Y4Hf2TiSnO14 (space group C2/m) | MACE-MPA-0 (machine-learned potential) | bulk modulus: 187 GPa
HfWN (space group P31m), P substituting for N (site 2 of 2), 1 in 9 | WC | density of states within about 0.4 eV of the Fermi level: 0.350 states/eV per atom
strontium calcium tantalum oxide (Sr2CaTa3O9) (space group P4/mmm), neutral Ca_Sr, 30-atom supercell | DFT-PBEsol | mean outward shift of the defect site's first shell of neighbours: -0.015 Å | largest shift of a host atom: 0.365 Å
alpha-tin(II) oxide, isolated sheet, 2L | PBE+D3(BJ) | mean distance to the nearest neighbour: 2.244 Å | height between the outermost atoms: 7.169 Å | mean spacing of the layers: 4.819 Å
In2AsBr3 (space group P4/mmm) | DFT-PBEsol | density of states within about 0.4 eV of the Fermi level: 0.469 states/eV per atom
tin zinc oxide (Sn7ZnO8) (space group Cm) | SevenNet-0+D3(BJ) (machine-learned potential) | lowest optical phonon at the zone centre (negative if imaginary): 53.29 cm⁻¹
BeCdHg2Zn4Se4Te4 (space group Fmm2) | DFT-PBEsol | mean distance from Be to its 4 nearest neighbours: 2.358 Å
tantalum niobium chromium nitride (TaNb2Cr3N6) (space group P31m) | optB86b-vdW | net moment: 0.36 μB/atom
lithium bismuth iodide (LiBiI4) (space group Imma), (110) face, d_slab = 12.5 Å | DFT-PBE | electron affinity: 4.30 eV
face-centered cubic copper, (001) face, d_slab = 5.4 Å | DFT-PBE | density of states within about 0.2 eV of the Fermi level: 0.329 states/eV per atom
AlCu intermetallic (space group P-6m2), (11-20) face, d_slab = 12.4 Å | DFT-PBEsol | surface energy: 1.28 J/m2
TiSiC2 (space group P1), neutral Si vacancy (site 2 of 4), 48-atom cell | DFT-PBE (remark: doubtful: the moment doesn't fit the electron count, so bands are partly filled on this k-mesh) | calculated gap between filled and empty levels: 0.000 eV
Cs2O, (11-20) film, about 8 Å thick | DFT-PBE | ionization energy: 2.03 eV
magnesium zinc oxide (MgZnO2) (space group P3m1), (11-20) face, d_slab = 4.9 Å | DFT-PBEsol | surface energy: 1.28 J/m2
orthorhombic tridymite (silicon(IV) oxide) (space group C222_1), (110) face, d_slab = 13.1 Å | DFT-PBE | ionization energy: 6.63 eV; vs experiment: SiO2 (amorphous): ionisation energy 9.4 eV
indium gallium aluminum phosphide (InGaAlP3) (space group Imm2), (010) face, d_slab = 8.0 Å | SevenNet-l3i5 (machine-learned potential) | surface energy: 0.71 J/m2
CaZrSi2 (space group Amm2), (010) surface, 4.1 Å film | DFT-PBE | mean distance to the nearest neighbour: 2.621 Å | distance between the film's outermost nuclei: 2.944 Å | shortest distance between two atoms: 2.415 Å
dititanium trioxide (space group R-3c), (0001) face, d_slab = 9.2 Å | DFT-PBE (remark: doubtful: it includes the strain energy of another functional's geometry) | surface energy: 1.63 J/m2
tungsten molybdenum sulfide (WMoS4) (space group C2/m), isolated sheet, 1 monolayer | vdW-DF-cx | electron affinity: 3.96 eV
cadmium mercury zinc telluride (CdHgZnTe3) (space group Imm2) | DFT-PBEsol (remark: doubtful: the gap is so narrow that the bands may be inverted) | hole mass (harmonic mean over directions): 0.070 m_e
Al8Te2Se3S3 (space group Cm), isolated sheet, 1 monolayer | DFT (LDA) (remark: doubtful) | electron affinity: 4.14 eV
cobalt silver germanide (CoAgGe2) (space group Pmc2_1) | DFT-PBE | density of states within about 0.4 eV of the Fermi level: 0.449 states/eV per atom
barium hafnium zirconium oxide (Ba2HfZrO6) (space group P4/mmm) | DFT-r2SCAN | calculated widest gap near the Fermi level: 3.835 eV | calculated gap between filled and empty levels: 3.835 eV
cadmium palladium silicide (CdPd7Si4) (space group Cm), large pair separation | SCAN (remark: doubtful: the cells may differ in a second way, such as a distortion that only some of them made, so their differences needn't come from the stated change) | density of states within about 0.4 eV of the Fermi level: 0.296 states/eV per atom
BaIn4 intermetallic, slab model of the (100) surface, thickness ~7 Å, Al replacing the outermost In atoms | DFT-PBE (remark: doubtful) | density of states within about 0.2 eV of the Fermi level: 0.798 states/eV per atom
Sn6C5Ge (space group P3m1), Al_Sn (site 2 of 6), 1-in-18 replacement | PET-OMat-S (machine-learned potential) | substitution energy: -1.54 eV
Ga2Al2PNSb2 (space group P2) | MACE-MPA-0 (machine-learned potential) | elastic Debye temperature: 243.4 K
WSn2 intermetallic (space group P6_222), (0001) face, d_slab = 15.0 Å | PBEsol+SOC (remark: doubtful: it includes the strain energy of another functional's geometry) | surface energy: 0.98 J/m2
Bi2InSbTe6 (space group Pm), sheet, 1 layer | PBE+D3(BJ) | calculated band gap: 0.35 eV
chromium(III) oxide chloride, Se_Cl in a sheet, 12.5% Se doping | PBE+U | net spin moment of the cell: 23 μB | largest spin moment on one atom: 2.994 μB
niobium tungsten molybdenum sulfide (NbWMoS6) (space group Cm) | PBE+D3(BJ) | density of states within about 0.2 eV of the Fermi level: 0.336 states/eV per atom
FeNbTe3 (space group P21/m) | PBE+D3(BJ) | volume: 23.8 Å³/atom